Simulation summary

[r2SCAN+rVV10] Ta5Mo3 (Im-3m): density of states within about 0.2 eV of the Fermi level = 0.960 states/eV per atom
[LDA] Mn2VNb (Fm-3m, cubic), keeping the NbVMo2 lattice (remark: doubtful): density of states within about 0.2 eV of the Fermi level = 0.465 states/eV per atom, mean Fermi velocity = 2.976 10⁵ m/s, largest spin moment on one atom = 0.000 μB
[r2SCAN] Sn7C3 (Imm2): density of states within about 0.2 eV of the Fermi level = 0.214 states/eV per atom
[HSE06] Pt3CuAl2 (P3m1): density of states within about 0.2 eV of the Fermi level = 0.346 states/eV per atom
[rev-vdW-DF2] In4PdNi (P4/mmm, tetragonal): density of states within about 0.2 eV of the Fermi level = 0.446 states/eV per atom
[HSE06] Ti3Te (Pm-3n, cubic): density of states within about 0.2 eV of the Fermi level = 1.019 states/eV per atom
[PBEsol] Ag3Mg (Pmmm, orthorhombic): density of states within about 0.2 eV of the Fermi level = 0.291 states/eV per atom, mean Fermi velocity = 10.86 10⁵ m/s, shear modulus (Hill average) = 29.74 GPa, Young's modulus (Hill average) = 80.65 GPa, Drude plasma energy (mean over directions) = 8.153 eV, resistivity times mean free path, ρλ (mean over directions) = 9.429 10⁻¹⁶ Ω m²
[AM05+SOC] TiSe (P63/mmc, hexagonal): density of states within about 0.2 eV of the Fermi level = 0.576 states/eV per atom
[PBEsol+U] ZnCeLaCa (I4/mmm, tetragonal): density of states within about 0.2 eV of the Fermi level = 3.181 states/eV per atom, spin polarisation near the Fermi level = 58.52 %, largest spin moment on one atom = 0.792 μB
[HSE06] TiAgZn (P-6m2): density of states within about 0.2 eV of the Fermi level = 0.465 states/eV per atom, mean Fermi velocity = 4.443 10⁵ m/s, shear modulus (Hill average) = 38.37 GPa, Young's modulus (Hill average) = 103.2 GPa, elastic constant C11 = 205.6 GPa, elastic constant C12 = 68.76 GPa
[LDA (VWN)] Ta2Co (I4/mcm): density of states within about 0.2 eV of the Fermi level = 0.852 states/eV per atom
[r2SCAN] Sc3N2 (P-3m1, trigonal), under biaxial strain of +1.5% in the (0001) plane, other dimensions fixed: density of states within about 0.2 eV of the Fermi level = 0.328 states/eV per atom, energy relative to the unstrained cell = 7.412 meV/atom, mean in-plane stress, positive in tension = 5.413 GPa
[r2SCAN] AuAg2In (Pmmm): density of states within about 0.2 eV of the Fermi level = 0.272 states/eV per atom, mean Fermi velocity = 12.81 10⁵ m/s, Drude plasma energy (mean over directions) = 8.600 eV, resistivity times mean free path, ρλ (mean over directions) = 9.225 10⁻¹⁶ Ω m²
[optB86b-vdW] HfZrMoAu (P4mm): density of states within about 0.2 eV of the Fermi level = 0.758 states/eV per atom, mean Fermi velocity = 4.123 10⁵ m/s
[LDA] Mo3Nb (P4/mmm, tetragonal): density of states within about 0.2 eV of the Fermi level = 0.542 states/eV per atom
[LDA] AlZnMg2 (P63/mmc, hexagonal): density of states within about 0.2 eV of the Fermi level = 0.373 states/eV per atom
[HSE03+SOC] Al2Ga2N3Sb (Cm, monoclinic): density of states within about 0.2 eV of the Fermi level = 0.170 states/eV per atom
[HSE12s+SOC] L10 PtV, (001)-plane biaxial strain: +2%: density of states within about 0.2 eV of the Fermi level = 0.465 states/eV per atom, mean Fermi velocity = 6.285 10⁵ m/s, energy relative to the unstrained cell = 17.99 meV/atom, mean in-plane stress, positive in tension = 10.44 GPa
[HSE06] NiGe (P4/nmm, tetragonal), (110)-plane biaxial strain: -1.5%: density of states within about 0.2 eV of the Fermi level = 0.228 states/eV per atom, mean Fermi velocity = 7.922 10⁵ m/s, energy relative to the unstrained cell = 7.069 meV/atom, mean in-plane stress, positive in tension = -6.139 GPa
[r2SCAN] Ta4W (R-3m): density of states within about 0.2 eV of the Fermi level = 1.022 states/eV per atom
[PBEsol] Ir2RhNb (P4/mmm, tetragonal): density of states within about 0.2 eV of the Fermi level = 0.417 states/eV per atom, mean Fermi velocity = 6.121 10⁵ m/s, shear modulus (Hill average) = 202.7 GPa, Young's modulus (Hill average) = 503.4 GPa, elastic constant C11 = 533.6 GPa, elastic constant C12 = 210.9 GPa
[SOGGA] PuCl3 (P63/m, hexagonal), under biaxial strain of +4.5% in the (0001) plane, other dimensions fixed (remark: doubtful): density of states within about 0.2 eV of the Fermi level = 2.327 states/eV per atom, spin polarisation near the Fermi level = 100 %
[rSCAN] Sn3Ge5 (P-4m2, tetragonal): density of states within about 0.2 eV of the Fermi level = 0.029 states/eV per atom
[PBEsol] ScV2N3 (Immm): density of states within about 0.2 eV of the Fermi level = 0.614 states/eV per atom, Drude plasma energy (mean over directions) = 4.901 eV, resistivity times mean free path, ρλ (mean over directions) = 8.074 10⁻¹⁶ Ω m²
[BEEF-vdW] In2Se (Cmcm), on the lattice of In2Te: density of states within about 0.2 eV of the Fermi level = 0.190 states/eV per atom
[rVV10] WNbSe4 (P2/m, monoclinic), keeping the NbWS4 lattice: density of states within about 0.2 eV of the Fermi level = 0.522 states/eV per atom
[MS-PBEl] CuRuHf2 (P4/mmm, tetragonal): density of states within about 0.2 eV of the Fermi level = 0.668 states/eV per atom, mean Fermi velocity = 3.705 10⁵ m/s
[r2SCAN+SOC] TaSi (I41md, tetragonal): density of states within about 0.2 eV of the Fermi level = 0.761 states/eV per atom, mean Fermi velocity = 2.416 10⁵ m/s
[TM] Ag3NiMg2 (R-3m, rhombohedral), keeping the Mg2NiCu3 lattice: density of states within about 0.2 eV of the Fermi level = 0.360 states/eV per atom
[r2SCAN] AlFe6Ge (P4/mmm, tetragonal): density of states within about 0.2 eV of the Fermi level = 0.437 states/eV per atom, spin polarisation near the Fermi level = 12.64 %, largest spin moment on one atom = 2.646 μB
[PBEsol] Bi2SnZn (I-42d, tetragonal), +1.5% strain along the [001] axis, no transverse cell relaxation: density of states within about 0.2 eV of the Fermi level = 0.111 states/eV per atom, energy relative to the unstrained cell = 1.324 meV/atom, uniaxial stress, positive in tension = 0.810 GPa
[HSE06] MgAl4 (I4/m): density of states within about 0.2 eV of the Fermi level = 0.344 states/eV per atom